DFT results

| formula | space group | system | theory | remark | electron affinity [eV] |
|---|---|---|---|---|---|
| MgV2O6 | C2/c | (001) surface, 8.1 Å film | r2SCAN | - | 5.4 |
| RaF2 | Fm-3m | (311) surface, 9.5 Å film | HSE06 | - | 1.0 |
| rhombohedral MgPb3S4(11-20) surface | R-3m | 4.0 Å slab | PBEsol | - | 2.8 |
| Mg3N2 | P63/mmc | (10-10) surface, 9.0 Å film | LDA | - | 3.3 |
| HgGa2Se2 | - | (010) film, about 9 Å thick ({11-20} on the underlying hexagonal axes) | HSE06 | - | 3.8 |
| Mo2SSe2Te | - | free-standing 2D crystal | HISS | doubtful | 4.1 |
| Ba2AuSb | - | slab cut parallel to the (110) plane, slab thickness of about 12 Å, indexed in the ordered cell, Sb atoms nearest the surface replaced with As | HSE06 | - | 2.2 |
| rhombohedral Ba2PI(11-20) surface | R-3m | 11.7 Å slab | PBEsol | - | 2.2 |
| cubic Mg2Si(1 1 1) surface | - | 3.7 Å slab | HSE06@PBE | - | 2.6 |
| ScAsSe | Pnma | (001) surface, 13.6 Å film | LDA | - | 4.7 |
| monoclinic Pb5S2I6 | C2/m | free-standing 2D crystal, 1 layer thick | rVV10 | - | 3.8 |
| rhombohedral MgI2 | R-3m | free-standing 2D crystal, 1 layer thick | LDA | - | 3.3 |